Calculated properties

methylated amorphous SiO2 with 2.8 Si-CH3/nm² and 1.4 OH/nm² (model of SiOCH), reaction O-H* + Ru(EtCp)(NC4H4) → O-Ru(EtCp)* + pyrrole (Ru(EtCp)(NC4H4) = (ethylcyclopentadienyl)(pyrrolyl)ruthenium) at a full inhibitor layer of (dimethylamino)trimethylsilane (bound by SiMe3(NMe2) + H* → SiC3H9* + C2H7N; 0.7 per nm²), 10 Pa gas pressure, 1.45 nm² cell by transition-state theory on optB88-vdW//r²SCAN+rVV10 (remark: not checked against measurements; from a constrained structure, not a true saddle; one patch of a glass that a learned potential made; the slab may have a lower form; the true top may be higher; with estimated vibrations) -> Arrhenius activation energy of the reaction from the adsorbed state at 250 °C 0.99 eV, log10 of the forward rate constant from the adsorbed state (s⁻¹) at 250 °C 2.3, log10 of the rate constant of the reverse reaction in s⁻¹ at 250 °C 11.7, decadic logarithm of the reaction probability per incident molecule at 250 °C -12.0